Simulation summary

[r²SCAN] zinc-blende aluminum monophosphide: net magnetic moment = 0.00 μB per atom
[r²SCAN] Th₂BeB₁₀ (Pbam): net magnetic moment = 0.00 μB per atom
[r2SCAN+rVV10] KTm2Ag3Se5 (Cmcm): shear modulus = 19.6 GPa, Young's modulus = 51.7 GPa
[r²SCAN] AgCd₂F₅ (P3m1): volume = 14.8 Å³ per atom
[r2SCAN+rVV10] LaNb₂Os₂ (I4/mmm): volume = 20.9 Å³ per atom
[r2SCAN+U] AgFe(SeO₄)₂ (C2/m): largest atomic moment = 4.01 μB, magnetisation = 0.00 T, lead of parallel spins over the best other order = -8 meV per magnetic atom
[r2SCAN+U] LiNi2O4 (Imma): bulk modulus = 148 GPa
[r²SCAN] Li₆CoCl₈ (Fm3̄m): density = 2.39 g/cm³, energy above competing phases = 1 meV/atom, cohesive energy = 3.50 eV/atom